Simulation summary

Q: What does r2SCAN+rVV10 give for a cubic Au(111)/hexagonal WC(10-11) stack, fit 2?
A: The work per unit area to separate the interface into two free surfaces is 3.44 J/m2, the d_min (film–substrate) is 2.33 angstrom and the junction contact potential is 1.05 eV.

Q: What does r2SCAN+rVV10 give for a cubic Mo3Ga(100)/W(100) [Im-3m] stack?
A: The work per unit area to separate the interface into two free surfaces is 5.66 J/m2, the d_min (film–substrate) is 2.60 angstrom and the junction contact potential is -0.416 eV.